Computed values

Within DFT (r2SCAN), brannerite-type magnesium metavanadate is found to have a percent a-axis strain at 1% volumetric strain of 0.28, a relative change in lattice constant b (%) for a volume expansion of 1% of -0.11 and a relative change in cell parameter c (%) for a relative volume change of 1% of 0.49.
Within DFT (r2SCAN), Ir$_2$Si (space group Pnma) is found to have a percent a-axis strain at 1% volumetric strain of 0.33, a relative change in lattice constant b (%) for a volume expansion of 1% of 0.28 and a relative change in cell parameter c (%) for a relative volume change of 1% of 0.39.
dinickel phosphide (space group P-62m) was studied in DFT (r2SCAN), where its percent a-axis strain at 1% volumetric strain equals 0.29 and its relative change in cell parameter c (%) for a relative volume change of 1% equals 0.43.
Within DFT (r2SCAN), YCu2ScO4 (space group P-3m1) is found to have a percent a-axis strain at 1% volumetric strain of 0.43 and a relative change in cell parameter c (%) for a relative volume change of 1% of 0.13.
stannite copper cadmium tin selenide (space group I-42m) was studied in DFT (r2SCAN), where its percent a-axis strain at 1% volumetric strain equals 0.32 and its relative change in cell parameter c (%) for a relative volume change of 1% equals 0.35.
In$_9$Ir$_2$Ba (space group P6/mmm) was studied in DFT (r2SCAN), where its percent a-axis strain at 1% volumetric strain equals 0.25 and its relative change in cell parameter c (%) for a relative volume change of 1% equals 0.50.
Within r2SCAN+rVV10, ottemannite ditin trisulfide (space group Pnma) is found to have a percent a-axis strain at 1% volumetric strain of 0.48, a relative change in lattice constant b (%) for a volume expansion of 1% of 0.04 and a relative change in cell parameter c (%) for a relative volume change of 1% of 0.49.
ordered Mg$_{0.75}$Zn$_{0.25}$O (space group Cmmm) was studied in DFT (r2SCAN), where its percent a-axis strain at 1% volumetric strain equals 0.33, its relative change in lattice constant b (%) for a volume expansion of 1% equals 0.33 and its relative change in cell parameter c (%) for a relative volume change of 1% equals 0.33.